{"compound": "AlYCO", "space_group": "R-3m", "system": "-2.4% axial strain along [11-20] at fixed cross-section", "method": "MS0", "hole eff. mass (directional harmonic avg.) [m₀]": 0.441}